DFT results

Task: estimate the r2SCAN+rVV10//rev-vdW-DF2 result for the reaction Rh(acac)(CO)2* + H* → Rh(CO)2* + Hacac* on Al/Rh-terminated RhAl(110) (Hacac: acetylacetone (enol), acac: acetylacetonate) (remark: this method puts whole depositions too far uphill).
Answer: reaction energy at infinite separation of the adsorbed species 0.03 eV

Q: What does r2SCAN+rVV10 give for the reaction O-H* + HfCl4 → O-HfCl3* + HCl at a full inhibitor layer of butyl(dimethylamino)dimethylsilane (bound by SiMe2(nBu)(NMe2) + H* → SiC6H15* + C2H7N; 2.1 per nm²) on amorphous SiO2 with 4.1 OH per nm² (1.45 nm² cell) (remark: not checked against measurements; one patch of a glass that a learned potential made; the separated products may be too high; the slab has a lower form)?
A: The ΔE_rxn (separated reactants → separated products) is 0.08 eV.

Q: What does r2SCAN on r2SCAN+rVV10 geometries give for the reaction Al-O + NH3 → Al-NH2 + H-O of one molecule with one Al-O bond in Al₂O₃ in the amorphous state (mean of representative bonds, n = 3) (remark: the same calculation in r2SCAN+rVV10 missed its lab check on reaction energies; a learned potential made the glass; the search is unsure in glasses with a metal; at some sites the attacked bond doesn't fully break)?
A: The ΔE_r with respect to the isolated gas molecule and the empty glass host (exothermic if < 0) is 2.29 eV.

Task: estimate the rev-vdW-DF2 result for adsorbed TaHI₄ + adsorbed H → adsorbed TaI₄ + adsorbed H₂ on Al-terminated Al₃Ta(110) (remark: this method puts whole depositions too far uphill).
Answer: reaction energy at infinite separation of the adsorbed species 0.00 eV

Task: estimate the r2SCAN+rVV10//rev-vdW-DF2 result for the reaction CH2C(O)CHC(C)O* → CH2C(O)CHCO* + C* on Ru(0001) (remark: not checked against measurements).
Answer: reaction energy at infinite separation of the adsorbed species -0.51 eV

Task: estimate the optB88-vdW//r2SCAN+rVV10 result for the reaction MoCl5 → MoCl5* (between the inhibitors) at a full inhibitor layer of butanal (bound by butanal → C4H7O* + ½ H2; 5.9 per nm²), less one molecule per cell, on bare Mo(110) (1.54 nm² cell) (remark: not checked against measurements; other bonds change too; the inhibitors move aside, over an unknown barrier).
Answer: ΔE_r for forming the adsorbed products from the non-interacting reactants -1.59 eV

Task: estimate the r2SCAN+rVV10//rev-vdW-DF2 result for the elementary step Al(C₂H₅)Cl₂* + * → AlCl₂* + C₂H₅* on Al-terminated Al₃Ti(110) (remark: this method puts whole depositions too far uphill).
Answer: reaction energy at infinite separation of the adsorbed species 0.39 eV

Task: estimate the RPBE//rev-vdW-DF2 result for COH(a) → OH(a) + C(a) on Rh(111) precovered with 6.0 × 10¹⁴ O atoms/cm² (surface cell area 1.01 nm²) (remark: not checked against measurements).
Answer: reaction energy at infinite separation of the adsorbed species 1.30 eV

Q: What does RPBE//rev-vdW-DF2 give for the loss of one H atom from adsorbed CH₃N to the Ni/Si-terminated NiSi(111) surface, leaving CH₂N* and H* (remark: not checked against measurements)?
A: The reaction energy at infinite separation of the adsorbed species is -0.15 eV.

Task: estimate the ωB97M-V//r2SCAN+rVV10 result for the reaction NH2* + Si(OH)(OtBu)3 → C12H27O4Si* + NH3 (Si(OH)(OtBu)3 = tris(tert-butoxy)(hydroxy)silane) on amorphous Si₃N₄ surface with 4.3 NH₂ nm⁻² and 4.3 NH nm⁻² (1.16 nm² supercell) (remark: not checked against measurements; its edge-sharing tetrahedra may be unusually reactive; one patch of a glass that a learned potential made; the gaseous product is hardly bound there; the slab has a lower form).
Answer: ΔE_r for forming the adsorbed products from the non-interacting reactants -1.74 eV

Q: What does rev-vdW-DF2 on r2SCAN+rVV10 geometries give for the reaction Si-O + NH3 → Si-NH2 + H-O of one molecule with one Si-O bond in amorphous Si₄₀O₇₀ (SiOₓ, x = 1.75) (single site chosen for a low-energy product: bond length 1.63 Å, Si under attack with 4 O neighbors, departing O with 2 Si neighbors and a bond angle of 139°) (remark: the same calculation in r2SCAN+rVV10 missed its lab check on reaction energies; the glass is a bond-switching model)?
A: The ΔE_r with respect to the isolated gas molecule and the empty glass host (exothermic if < 0) is -0.08 eV.

Q: What does optB88-vdW//rev-vdW-DF2 give for the reaction cyclo[CH(SiI2)CHCHCHCH]* → cyclo[CH(SiI)CHCHCHCH]* + I* on Si-terminated NbSi2(10-12) (remark: not checked against measurements; a bond is so stretched that an adsorbate may be little more than its pieces)?
A: The reaction energy at infinite separation of the adsorbed species is -0.27 eV.

Task: estimate the r2SCAN on r2SCAN+rVV10 geometries result for the reaction Si-Si + HF → Si-F + H-Si of one molecule with one Si-Si bond in silicon-rich hydrogenated amorphous silicon nitride (SiN:H) with 13% H (modelled as Si52N56H16) (at one 2.44 Å bond picked for a low product, with the attacked Si bonded to 3 N and 1 Si, and the leaving Si to 3 N and 1 Si at angles of 90°, 114° and 119° to the bond) (remark: the same calculation in r2SCAN+rVV10 missed its lab check on reaction energies; the glass is a bond-switching model).
Answer: ΔE_r with respect to the isolated gas molecule and the empty glass host (exothermic if < 0) -1.63 eV

Q: What does HSE06-D3(BJ)//r2SCAN+rVV10 give for the reaction [C5H7O2]* + HfCl4 → Cl* + [C5H7O2]HfCl3* at a full inhibitor layer of acetylacetone (enol) (bound by Hacac + OH* → C5H7O2* + H2O; 3.1 per nm²) on amorphous Ta₂O₅ with 4.7×10¹⁴ OH/cm² (1.27 nm² supercell) (remark: not checked against measurements; in the adsorbed product the ligand only bridges to the surface; one patch of a glass that a learned potential made; the slab has a lower form)?
A: The ΔE_r for forming the adsorbed products from the non-interacting reactants is -1.32 eV.

Task: estimate the RPBE//rev-vdW-DF2 result for the reaction SiCl3N(CH3)2* → SiCl2N(CH3)2* + Cl* on Si-terminated C54-TiSi2(111) (remark: not checked against measurements).
Answer: reaction energy at infinite separation of the adsorbed species -0.46 eV

Task: estimate the r2SCAN+rVV10 result for the reaction SiH2* → Si* + H2(g) (elimination from an adsorbed fragment; the group's H leaves with one of its own H atoms) bridging the two atoms of one dimer (Si and Si) on otherwise H-saturated Si(001)(2×1) (2.36 nm² surface cell) (remark: not checked against measurements).
Answer: reaction energy to the separated products 1.75 eV, ΔE_r to the adsorbed product state, prior to desorption 1.72 eV and product desorption energy 0.03 eV

Task: estimate the optB88-vdW//rev-vdW-DF2 result for the elementary step CH₃CH₂CHCH₂* + * → CH₃CHCHCH₂* + H* on Ir(211) (remark: not checked against measurements).
Answer: reaction energy at infinite separation of the adsorbed species -0.77 eV

Task: estimate the RPBE//rev-vdW-DF2 result for decomposition of surface-bound SiI₃ to SiI₂* and I* on Ru/Si-terminated CsCl-type RuSi (110) (remark: not checked against measurements).
Answer: reaction energy at infinite separation of the adsorbed species 0.29 eV

Task: estimate the r2SCAN+rVV10//rev-vdW-DF2 result for Al(C₂H₅)₃Cl* + Ir(CO)₃* → Al(C₂H₅)₂Cl* + Ir(C₂H₅)(CO)₃* on IrAl(110) (Al/Ir termination) (remark: this method puts whole depositions too far uphill; a bond is so stretched that an adsorbate may be little more than its pieces).
Answer: reaction energy at infinite separation of the adsorbed species -0.77 eV

Task: estimate the RPBE//rev-vdW-DF2 result for the reaction CH2* → CH* + H* on Mo/N-terminated β-Mo2N(001) (remark: not checked against measurements).
Answer: reaction energy at infinite separation of the adsorbed species -0.53 eV

Task: estimate the RPBE//rev-vdW-DF2 result for HBr* → Br* + H* on Si-terminated Mo₃Si(110) (remark: not checked against measurements).
Answer: reaction energy at infinite separation of the adsorbed species -0.87 eV

Q: What does optB88-vdW//r2SCAN+rVV10 give for the reaction O-H* + Ru(EtCp)2 → O-Ru(EtCp)* + EtCpH (Ru(EtCp)2 = bis(ethylcyclopentadienyl)ruthenium) at a full inhibitor layer of butylphosphonic acid (bound by BuPO3H2 + OH* → PC4H10O3* + H2O; 1.4 per nm²), less one molecule per cell, on model native oxide of W: a-WO₃, 4.1 OH nm⁻² (1.46 nm² supercell) (remark: not checked against measurements; one patch of a glass that a learned potential made; the separated products may be too high)?
A: The ΔE_rxn (separated reactants → separated products) is 0.27 eV.

Q: What does HSE06-D3(BJ)//r2SCAN+rVV10 give for the reaction SiCl3* → SiCl2* + Cl* (decomposition of an adsorbed fragment; the group's Cl moves to a surface Si atom that is two bonds from its site, and its Si atom bonds to a surface Ge atom that is two bonds from its site) at the two atoms of one dimer (Si-SiCl3 and Si-Cl) on Si₀.₅Ge₀.₅(001)-(2×1) at the Si in-plane lattice parameter (ε = −2.0%), otherwise clean (2.36 nm² surface cell) (remark: not checked against measurements; a state with two lone dangling bonds may have a lower, spin-polarized form; one random arrangement of the alloy; the reference surface relaxed to a lower form)?
A: The reaction energy (negative = exothermic) is -0.05 eV.

Task: estimate the rev-vdW-DF2 on r2SCAN+rVV10 geometries result for the reaction Si-C + NH3 → Si-NH2 + H-C of one molecule with one Si-C bond in organosilicate glass (SiCOH) with 25% of its bridges as Si-CH₂-Si (Si₃₂C₁₆O₄₈H₃₂ model) (single site chosen for a low-energy transition state: bond length 1.86 Å, Si under attack with 2 O and 2 C neighbors, departing C with 2 H and 2 Si neighbors and angles to the bond of 105°, 106° and 126°) (remark: the same calculation in r2SCAN+rVV10 missed its lab check on reaction energies; the glass is a bond-switching model).
Answer: ΔE_r with respect to the isolated gas molecule and the empty glass host (exothermic if < 0) -0.33 eV

Task: estimate the optB88-vdW//r2SCAN+rVV10 result for the reaction [C6H5S]* + Ru(EtCp)2 → EtCp* + [C6H5S]Ru(EtCp) (Ru(EtCp)2 = bis(ethylcyclopentadienyl)ruthenium) at a full inhibitor layer of benzenethiol (bound by PhSH → C6H5S* + ½ H2; 2.8 per nm²), less one molecule per cell, on bare TiN(100) (1.78 nm² cell) (remark: not checked against measurements).
Answer: ΔE_rxn (separated reactants → separated products) 2.81 eV

Q: What does optB88-vdW//rev-vdW-DF2 give for the elementary step CHCHCHCHCH* + * → CHCHCCHCH* + H* on Ni(111) (remark: not checked against measurements)?
A: The reaction energy at infinite separation of the adsorbed species is -0.19 eV.

Task: estimate the r2SCAN+rVV10 result for the reaction Si-O + HBr → Si-Br + H-O of one molecule with one Si-O bond in organosilicate glass (SiCOH) with one methyl group to each Si (modelled as Si22C22O33H66) (lowest found in a search over such bonds) (remark: this method missed its lab check on reaction energies; the glass is a bond-switching model).
Answer: ΔE_r with respect to the isolated gas molecule and the empty glass host (exothermic if < 0) -0.27 eV

Q: What does rev-vdW-DF2 give for W(C₂H₅)(ads) → W(ads) + C₂H₅(ads) on W(110) (remark: this method puts whole depositions too far uphill)?
A: The reaction energy at infinite separation of the adsorbed species is -0.27 eV.

Task: estimate the optB88-vdW//rev-vdW-DF2 result for the surface reaction Al(N(CH₃)₂)3Cl(ads) → Al(N(CH₃)₂)2Cl(ads) + N(CH₃)₂(ads) on NiAl(110) with mixed Al/Ni termination (remark: this method puts whole depositions too far uphill).
Answer: reaction energy at infinite separation of the adsorbed species -0.47 eV

Q: What does r2SCAN+rVV10 give for the reaction Si-O + H2O → Si-OH + H-O of one molecule with one Si-O bond in MgSiO₃ in the amorphous state (one scissile bond (1.55 Å, chosen for a low TS), attacked Si center bound to 4 O, leaving-group O to 1 Si and 1 Mg at 151° to the scissile bond) (remark: this method missed its lab check on reaction energies; a learned potential made the glass; other bonds change too; the search is unsure in glasses with a metal; the attacked bond doesn't fully break)?
A: The ΔE_r with respect to the isolated gas molecule and the empty glass host (exothermic if < 0) is -0.40 eV.

Q: What does optB88-vdW//rev-vdW-DF2 give for the reaction C2H2* → CHC* + H* on Co/Si-terminated CoSi(100) (remark: not checked against measurements)?
A: The reaction energy at infinite separation of the adsorbed species is 0.53 eV.

Task: estimate the r2SCAN+rVV10//rev-vdW-DF2 result for the loss of one H atom from adsorbed SiHCl₂ to the Si/Ti-terminated Ti₅Si₃(0001) surface, leaving SiCl₂* and H* (remark: not checked against measurements; run without spin, with rev-vdW-DF2's change with spin added; the program warned about an electronic state).
Answer: reaction energy at infinite separation of the adsorbed species -0.96 eV